Calculated properties

Task: estimate the r2SCAN result for the (010) Pb3SnS4 surface [P21/m, #11] (d_slab = 4.1 Å).
Answer: E_vac − E_CBM 3.08 eV

Task: estimate the r2SCAN result for a neutral rhodium vacancy (V_Rh) in Zr2MoRh [P4/mmm, #123] (supercell of 32 atoms).
Answer: electronic DOS in a window of about ±0.4 eV centered on the Fermi energy 0.813 states/eV per atom

Task: estimate the optPBE-vdW result for a barium substitutional on strontium (Ba_Sr) (site 2 of 2) in Sr3BiO6 [R-3, #148] (with 16.7% barium).
Answer: electronic DOS in a window of about ±0.4 eV centered on the Fermi energy 1.117 states/eV per atom

Q: What does r2SCAN give for the (0001) surface of Fe2Co2Al [R-3m] (4.1 Å film)?
A: The electronic DOS in a window of about ±0.2 eV centered on the Fermi energy is 0.759 states/eV per atom, the spin polarisation near the Fermi level is -37.68 % and the maximum atom-resolved spin moment is 3.048 μB.